Simulation summary

At the DFT (r2SCAN) level, CoRh3Sc4 (No. 47) shows a bulk modulus of 135 GPa.

At the DFT (r2SCAN) level, Mg3Nb2O8 (No. 64) shows a bulk modulus of 110 GPa.

At the DFT (r2SCAN) level, AlCu2Y3 (No. 123) shows a bulk modulus of 71 GPa.

According to r2SCAN+rVV10, Ba5CrN5 (No. 12) has a bulk modulus of 38 GPa.